Simulation summary

Q: What does B3LYP-D4/C-PCM give for the second intermediate in the aqueous cleavage of the Si-O bond of Si(OSiH3)2F-OSiH3 (a cluster model of SiO2) by HF with H3PO4 (3 further explicit waters, etchant at 1 mol/L, its parts already together, associative path; at this point: adduct)?
A: The Si-O distance (bond to the leaving group) is 1.889 Å.

Q: What does B3LYP-D4/C-PCM give for the third transition state (TS3) in the mechanism by which H3PO4 breaks the Si–O bond of SiF3-OSi(OH)2F (a cluster representing SiO2) in water (3 further explicit waters, etchant at 1 mol/L, associative path; at this point: H transfer)?
A: The Si-O distance (bond to the leaving group) is 1.848 Å and the magnitude of the imaginary frequency is 644 cm-1.

Task: estimate the B3LYP-D4/C-PCM result for the second intermediate (Int2) for H2F3⁻ attack on Si(OH)3-OSiH3 (a cluster representing SiO2) leading to Si–O bond rupture in water (3 further explicit waters, etchant at 1 mol/L, associative path; at this point: adduct).
Answer: Si-O distance (bond to the leaving group) 1.749 Å, Si-F distance (new bond) 1.757 Å and angle between the new bond and the bond to the leaving group 180 degrees

Q: What does B3LYP-D4/C-PCM give for the fifth intermediate in the aqueous cleavage of the Si-O bond of Si(NH2)3-OSiH3 (a cluster model of silicon oxynitride) by HF with H3O⁺ (3 further explicit waters, etchant at 1 mol/L, its parts already together, associative path; at this point: adduct)?
A: The Si-O distance (bond to the leaving group) is 1.920 Å, the Si-F distance (new bond) is 1.717 Å and the angle between the new bond and the bond to the leaving group is 83 degrees.

Task: estimate the B3LYP-D4/C-PCM result for the third transition state in the aqueous cleavage of the Si-O bond of Si(CH2SiH3)(OH)2-OSiH3 (a cluster model of a low-k film or a silane's monolayer) by HF (3 further explicit waters, etchant at 1 mol/L, associative path; at this point: Si-O breaks).
Answer: Si-O distance (bond to the leaving group) 2.416 Å and magnitude of the imaginary frequency 87 cm-1

Task: estimate the B3LYP-D4/C-PCM result for the first transition state in the aqueous cleavage of the Si-O bond of Si(NHSiH3)(OSiH3)(OH)-OSiH3 (a cluster model of silicon oxynitride) by HF with H3O⁺ (3 further explicit waters, etchant at 1 mol/L, its parts already together, associative path; at this point: Si-F forms and H transfer).
Answer: Si-O distance (bond to the leaving group) 1.608 Å, magnitude of the imaginary frequency 151 cm-1, Si-F distance (forming bond) 2.495 Å and angle between the forming bond and the bond to the leaving group 80 degrees

Q: What does B3LYP-D4/C-PCM give for the second transition state in the aqueous cleavage of the Si-O bond of Si(OH)-O at a corner of the cube Si8O12, whose other corners bear H (a cluster model of SiO2) by H3PO4 (3 further explicit waters, etchant at 1 mol/L, associative path; at this point: Si-O breaks and 2 H transfers)?
A: The Si-O distance (bond to the leaving group) is 1.965 Å and the magnitude of the imaginary frequency is 672 cm-1.

Task: estimate the B3LYP-D4/C-PCM result for the TS1 structure for attack of HF on Si(OH)3-OSiH3 (a molecular model of SiO2) leading to Si–O cleavage in water (2 further explicit waters, etchant at 1 mol/L, associative path; at this point: Si-F forms and 2 H transfers).
Answer: Si-O distance (bond to the leaving group) 1.673 Å, magnitude of the imaginary frequency 183 cm-1, Si-F distance (forming bond) 2.132 Å and angle between the forming bond and the bond to the leaving group 179 degrees

Q: What does B3LYP-D4/C-PCM give for the second transition state for Si–O bond cleavage in the SiO2 cluster model Si(OSiH3)3-OSiH3 by HF and H3O⁺ in aqueous solution (3 further explicit waters, etchant at 1 mol/L, its parts already together, associative path; at this point: H transfer)?
A: The Si-O distance (bond to the leaving group) is 1.813 Å and the magnitude of the imaginary frequency is 475 cm-1.

Q: What does B3LYP-D4/C-PCM give for the second activated complex formed as water breaks the Si–O bond of Si(OH)3-OSiH3 (a cluster mimicking SiO2) with the help of HF in an aqueous medium (3 further explicit waters, etchant at 1 mol/L, associative path; at this point: H transfer)?
A: The Si-O distance (bond to the leaving group) is 1.664 Å and the magnitude of the imaginary frequency is 353 cm-1.

Task: estimate the B3LYP-D4/C-PCM result for the second intermediate (Int2) for NH2O⁻ attack on Si(OSiH3)3-OH (a cluster representing SiO2) leading to Si–O bond rupture in water (3 further explicit waters, etchant at 1 mol/L, associative path; at this point: adduct).
Answer: Si-O distance (bond to the leaving group) 1.769 Å

Q: What does B3LYP-D4/C-PCM give for the second intermediate in the aqueous cleavage of the Si-O bond of Si(CH3)(OH)2-OH (a cluster model of a low-k organosilicate) by HF with H3O⁺ (3 further explicit waters, etchant at 1 mol/L, its parts already together, associative path; at this point: adduct)?
A: The Si-O distance (bond to the leaving group) is 1.972 Å, the Si-F distance (new bond) is 1.707 Å and the angle between the new bond and the bond to the leaving group is 175 degrees.

Task: estimate the B3LYP-D4/C-PCM result for the fourth intermediate in the aqueous cleavage of the Si-O bond of SiF3-OSi(OH)3 (a cluster model of SiO2) by F⁻ with NH4⁺ (3 further explicit waters, etchant at 1 mol/L, its parts already together, associative path; at this point: adduct).
Answer: Si-O distance (bond to the leaving group) 2.027 Å

Q: What does B3LYP-D4/C-PCM give for the second intermediate in the aqueous cleavage of the Si-O bond of Si(OH)F2-OSiH3 (a cluster model of SiO2) by F⁻ with NH4⁺ (3 further explicit waters, etchant at 1 mol/L, its parts already together, associative path; at this point: adduct)?
A: The Si-O distance (bond to the leaving group) is 1.749 Å.

Task: estimate the B3LYP-D4/C-PCM result for the second transition state in the aqueous cleavage of the Si-O bond of SiF3-OSi(CH3)3 (a cluster model of a silylated oxide or low-k film) by F⁻ (3 further explicit waters, etchant at 1 mol/L, associative path; at this point: Si-O forms).
Answer: Si-O distance (bond to the leaving group) 1.635 Å, magnitude of the imaginary frequency 70 cm-1, Si-O distance (forming bond) 2.989 Å and angle between the forming bond and the bond to the leaving group 178 degrees

Q: What does ωB97X-D3(BJ) give for gaseous Si(OH)⁺ (singlet, cation of: hydroxosilicon)?
A: The Si-O distance is 1.540 Å.

Task: estimate the B3LYP-D4/C-PCM result for the second intermediate in the aqueous cleavage of the Si-O bond of Si(OH)3-OB(OH)2 (a cluster model of borosilicate glass) by HF (3 further explicit waters, etchant at 1 mol/L, associative path; at this point: adduct).
Answer: Si-O distance (bond to the leaving group) 1.931 Å, Si-F distance (new bond) 1.692 Å and angle between the new bond and the bond to the leaving group 180 degrees

Task: estimate the B3LYP-D4/C-PCM result for the second transition state in the aqueous cleavage of the Si-O bond of Si(OSiH3)2(OH)-OSiH3 (a cluster model of SiO2) by water (helped by NH4⁺) (3 further explicit waters, etchant at 1 mol/L, associative path; at this point: H transfer).
Answer: Si-O distance (bond to the leaving group) 1.883 Å and magnitude of the imaginary frequency 548 cm-1

Q: What does B3LYP-D4/C-PCM give for the first transition state in the aqueous cleavage of the Si-O bond of Si(C2H5)(OH)2-OSiH3 (a cluster model of a low-k film or a silane's monolayer) by OH⁻ (3 further explicit waters, etchant at 1 mol/L, associative path; at this point: Si-O forms)?
A: The Si-O distance (bond to the leaving group) is 1.699 Å, the magnitude of the imaginary frequency is 170 cm-1, the Si-O distance (forming bond) is 2.346 Å and the angle between the forming bond and the bond to the leaving group is 173 degrees.

Q: What does B3LYP-D4/C-PCM give for the third transition state in the aqueous cleavage of the Si-O bond of Si(OH)3-OCH3 (a cluster model of deposited SiO2) by water (3 further explicit waters, in pure water, associative path; at this point: Si-O breaks)?
A: The Si-O distance (bond to the leaving group) is 2.356 Å and the magnitude of the imaginary frequency is 125 cm-1.

Q: What does B3LYP-D4/C-PCM give for the second transition state in the aqueous cleavage of the Si-O bond of SiF3-OSi(CH3)3 (a cluster model of a silylated oxide or low-k film) by H3PO4 (3 further explicit waters, etchant at 1 mol/L, associative path; at this point: Si-O forms)?
A: The Si-O distance (bond to the leaving group) is 1.671 Å, the magnitude of the imaginary frequency is 56 cm-1, the Si-O distance (forming bond) is 2.869 Å and the angle between the forming bond and the bond to the leaving group is 75 degrees.

Q: What does B3LYP-D4/C-PCM give for the first intermediate in the aqueous cleavage of the Si-O bond of SiF2-O in the ring SiF2O(SiH2O)4 (a cluster model of SiO2) by H3PO4 (3 further explicit waters, etchant at 1 mol/L, associative path; at this point: adduct)?
A: The Si-O distance (bond to the leaving group) is 1.648 Å.

Task: estimate the B3LYP-D4/C-PCM result for the first transition state in the aqueous cleavage of the Si-O bond of Si(OH)2-O in the ring Si(OH)2O(Si(OH)2O)3 (a cluster model of SiO2) by OH⁻ (3 further explicit waters, etchant at 1 mol/L, associative path; at this point: Si-O forms and H transfer).
Answer: Si-O distance (bond to the leaving group) 1.671 Å, magnitude of the imaginary frequency 764 cm-1, Si-O distance (forming bond) 1.862 Å and angle between the forming bond and the bond to the leaving group 88 degrees

Q: What does B3LYP-D4/C-PCM give for the second transition state in the aqueous cleavage of the Si-O bond of Si(OPO(OH)2)(OSiH3)2-OSiH3 (a cluster model of SiO2) by H3PO4 (3 further explicit waters, etchant at 1 mol/L, associative path; at this point: H transfer)?
A: The Si-O distance (bond to the leaving group) is 1.659 Å and the magnitude of the imaginary frequency is 534 cm-1.